Task: estimate the HSE result for the (11-20) surface of Hf2ZrC2N [P-3m1] (4.9 Å film).
Answer: calculated band gap Eg 0.0 eV

Task: estimate the PBEsol+D3 result for MgHgZnTe3 [Cm].
Answer: calculated band gap Eg 0.7 eV

Task: estimate the GGA-PBEsol result for BeZnS2 [I-42d].
Answer: calculated band gap Eg 3.0 eV

Q: What does HSE give for MoPt2SeS4Te [P1]?
A: The calculated band gap Eg is 0.7 eV.

Q: What does r²SCAN give for a slab model of the (010) surface of Fe2Zr3Si4 (≈8-Å-thick layer with the outermost Fe substituted by Co, indices in the ordered crystal's lattice basis)?
A: The calculated band gap Eg is 0.0 eV.

Q: What does r²SCAN give for a slab model of the (110) surface of ordered Rb0.2K0.8F (parent-cubic {321} orientation, thickness of about 11 Å, with replacement of the outermost potassium by thallium)?
A: The calculated band gap Eg is 5.4 eV.

Q: What does HSE give for the Mg4IrRh3 (10-10) surface [R-3m] (6.3-Å-thick slab)?
A: The calculated band gap Eg is 0.0 eV.

Q: What does HSE give for Ba3Be3AsP2H3 [R3]?
A: The calculated band gap Eg is 2.1 eV.

Q: What does HSE06+D3 give for Ta3VSe10 [Pm]?
A: The calculated band gap Eg is 1.2 eV.

Task: estimate the HSE result for CdZn2S3 [Cmc21].
Answer: calculated band gap Eg 2.8 eV

Q: What does HSE give for the ordered InP0.2As0.8 (001) surface [I4/mmm] (14.0-Å-thick slab)?
A: The calculated band gap Eg is 0.0 eV.

Task: estimate the HSEsol result for La3PSe2 [Immm].
Answer: calculated band gap Eg 0.0 eV

Task: estimate the HSE result for the BaIr4Ge6 (001) surface [I-42m] (13.4-Å-thick slab).
Answer: calculated band gap Eg 0.0 eV

Q: What does HISS give for the ordered Si0.5Ge0.25Sn0.25 (100) surface [Fmm2] (H-passivated thin film, t = 12.1 Å)?
A: The calculated band gap Eg is 1.3 eV.

Task: estimate the PBEsol+DMFT result for a slab model of the (11-20) surface of RuCu (around 8 Å in thickness).
Answer: calculated band gap Eg 0.0 eV

Task: estimate the GGA-PBEsol result for the Sc2HfIr2 (11-20) surface [P-3m1] (8.9-Å-thick slab).
Answer: calculated band gap Eg 0.0 eV

Q: What does HSE give for the Ti3WRu4 (11-20) surface [R-3m] (10.8-Å-thick slab)?
A: The calculated band gap Eg is 0.0 eV.

Q: What does WC give for the Rh3Al4 (0001) surface [R-3m] (20.2-Å-thick slab)?
A: The calculated band gap Eg is 0.0 eV.

Task: estimate the evGW0@r2SCAN result for LaTlInBiSe4 [P2/m].
Answer: calculated band gap Eg 0.7 eV

Q: What does HSE03 give for the Pb4SnTe5 (100) surface [Immm] (4.5-Å-thick slab)?
A: The calculated band gap Eg is 1.3 eV.
Experiment gives Pb0.8Sn0.2Te (alloy, Fm-3m) a band gap of 0.21 eV (300 K, p-type, electrolyte contact, near-surface region, capacitance-voltage extrapolation).

Q: What does HSE give for the V5Cr4 (110) surface [I4/mmm] (12.3-Å-thick slab)?
A: The calculated band gap Eg is 0.0 eV.

Q: What does GGA-PBEsol give for a slab model of the (100) surface of Au2InSn (~8 Å slab cut parallel to {11-20} of the hexagonal parent structure, with Sb occupying the outermost In sites)?
A: The calculated band gap Eg is 0.0 eV.

Q: What does r²SCAN give for the AgCl (11-20) surface [R3m] (10.4-Å-thick slab)?
A: The calculated band gap Eg is 2.0 eV.
Experiment gives bulk AgCl (rock-salt, Fm-3m) a band gap of 3.2 eV (300 K, indirect).

Q: What does r²SCAN give for the (010) surface of Mg3LaY2Ir3 [Amm2] (18.8 Å film)?
A: The calculated band gap Eg is 0.0 eV.

Q: What does HSE give for the (0001) surface of Ca3Sn [P63/mmc] (11.1 Å film)?
A: The calculated band gap Eg is 0.0 eV.

Q: What does rev-vdW-DF2 give for a 2D sheet of CdAlCl4 [P-1] (1-layer-thick film)?
A: The calculated band gap Eg is 3.0 eV.

Q: What does GGA-PBEsol give for the ZnSb2 (100) surface [P43212] (8.9-Å-thick slab)?
A: The calculated band gap Eg is 0.8 eV.

Task: estimate the HSE result for Cd4Sn3GeAs8 [C2].
Answer: calculated band gap Eg 0.3 eV

Task: estimate the HSE result for the MAX-phase V2GaC (10-10) surface (5.0-Å-thick slab).
Answer: calculated band gap Eg 0.0 eV

Task: estimate the HSE result for the Ge6SiC (11-20) surface [R3m] (5.7-Å-thick slab).
Answer: calculated band gap Eg 0.0 eV

Q: What does vdW-DF3-opt2 give for Y2ScInN [P4/mmm]?
A: The calculated band gap Eg is 0.0 eV.

Q: What does TM give for a 2D sheet of HRhS2 [Pmn21] (3 layers thick)?
A: The calculated band gap Eg is 0.6 eV.